DFT results

Sr2MgNbO6 (Fm-3m, no. 225) | DFT (r2SCAN) | position of the highest-frequency peak in the oxygen NQR spectrum: 0.675 MHz
double perovskite Ba2MgMoO6 | DFT (r2SCAN) | position of the highest-frequency peak in the oxygen NQR spectrum: 0.245 MHz
Y2Rh3Cu (R-3m) | DFT (r2SCAN) | position of the highest-frequency peak in the copper NQR spectrum: 10.5 MHz
Cs2AgRhBr6 (Fm-3m) | r2SCAN+rVV10 | position of the highest-frequency peak in the bromine NQR spectrum: 173 MHz
Ba2TiPoO6 (Fm-3m, no. 225) | DFT (r2SCAN) | position of the highest-frequency peak in the oxygen NQR spectrum: 0.865 MHz
thallium vanadium sulfide (I-43m, no. 217) | r2SCAN+rVV10 | position of the highest-frequency peak in the sulfur NQR spectrum: 1.65 MHz
Ba2LuUO6 (Fm-3m, no. 225) | r2SCAN+U | position of the highest-frequency peak in the oxygen NQR spectrum: 0.247 MHz
RbAgB2Br8 (R-3) | r2SCAN+rVV10 | position of the highest-frequency peak in the boron NQR spectrum: 0.063 MHz
Fr2TlGaCl6 (Fm-3m, no. 225) | r2SCAN+rVV10 | position of the highest-frequency peak in the chlorine NQR spectrum: 13.5 MHz
skutterudite CeFe4As12 | DFT (r2SCAN) | position of the highest-frequency peak in the arsenic NQR spectrum: 57.3 MHz
Cs2SrNpO6 (Fm-3m, no. 225) | DFT (r2SCAN) | position of the highest-frequency peak in the oxygen NQR spectrum: 0.796 MHz
Cs2NaSbBr6 (Fm-3m) | r2SCAN+rVV10 | position of the highest-frequency peak in the bromine NQR spectrum: 87.3 MHz